Q: What does TASK give for the (11-20) facet of KClF6 (R-3) (11.2 Å thick film)?
A: The electron affinity is 4.75 eV.

Task: estimate the r2SCAN+rVV10 result for a neutral In-on-Ga antisite (site 1 of 5) in a sheet of InGa5TeSe5 (36-atom cell) (remark: doubtful).
Answer: electron affinity 3.77 eV

Task: estimate the r2SCAN result for the (100) facet of Ca2ZnNAs (P21/m) (6.3 Å thick film).
Answer: electron affinity 1.73 eV

Q: What does LDA give for the (10-11) facet of potassium trifluorostannate(II) (R-3) (21.4 Å thick film)?
A: The electron affinity is 1.51 eV.

Task: estimate the rev-vdW-DF2 result for the (110) facet of barium fluorosilicate (Fm-3m) (9.0 Å thick film).
Answer: electron affinity 2.91 eV

Task: estimate the TM result for the (001) surface of wolframite-type MgMoO4 (P2/c) (9.8 Å film).
Answer: electron affinity 4.59 eV

Task: estimate the r2SCAN result for the (10-10) facet of RbAgF2 (R-3m) (7.1 Å thick film).
Answer: electron affinity 2.90 eV

Q: What does HSE06@PBE give for the (010) facet of Ga2AlPAs2 (Imm2) (4.0 Å thick film)?
A: The electron affinity is 3.35 eV.

Task: estimate the r2SCAN result for the (10-10) facet of FrSnAs (P63mc) (7.3 Å thick film).
Answer: electron affinity 2.33 eV

Task: estimate the r2SCAN result for a two-dimensional crystal of strontium dithionate.
Answer: electron affinity 1.89 eV

Task: estimate the PBEsol result for the (010) facet of FeSbSe (P21/c) (12.1 Å thick film).
Answer: electron affinity 4.59 eV

Task: estimate the PBEsol result for the (010) surface of BaO3 (Aea2) (14.3 Å film).
Answer: electron affinity 2.10 eV

Q: What does rVV10 give for a two-dimensional crystal of LiTlCl4 (C2/m) (number of layers: 2)?
A: The electron affinity is 6.23 eV.

Q: What does HSE06 give for the (100) facet of In2Ga3P5 (I-4m2) (4.0 Å thick film)?
A: The electron affinity is 3.50 eV.

Task: estimate the r2SCAN+D4 result for the (11-20) surface of InGa3P3As (R3m) (5.9 Å film).
Answer: electron affinity 4.80 eV

Q: What does PBEsol give for the (001) facet of hafnium germanate (P21212) (11.0 Å thick film)?
A: The electron affinity is 2.29 eV.

Task: estimate the r2SCAN result for the (010) facet of InSeO3F (P-1) (12.4 Å thick film).
Answer: electron affinity 4.09 eV

Task: estimate the MS-PBEl result for the (11-20) facet of SrHOBr (P63mc) (6.2 Å thick film).
Answer: electron affinity 1.30 eV

Q: What does BEEF-vdW give for the (001) facet of BaHfSe3 (Cmcm) (10.4 Å thick film)?
A: The electron affinity is 3.66 eV.

Task: estimate the N12 result for the (100) facet of cadmium telluride (Pmmn) (11.5 Å thick film).
Answer: electron affinity 3.82 eV
Experimentally, CdTe (zinc blende, F-43m) has an electron affinity of 4.3 eV.

Task: estimate the r2SCAN result for the (11-20) facet of BaTlSb (P63mc) (9.7 Å thick film).
Answer: electron affinity 2.53 eV

Task: estimate the LDA result for the (010) surface of Cd4ZnSeTe4 (Cm) (4.5 Å film).
Answer: electron affinity 3.51 eV

Q: What does r2SCAN give for the (010) facet of InGaPAs (Pmm2) (6.1 Å thick film)?
A: The electron affinity is 4.78 eV.

Q: What does sX-LDA give for the (010) facet of Ge3Si (P21/m) (11.8 Å thick hydrogen-passivated film)?
A: The electron affinity is 3.54 eV.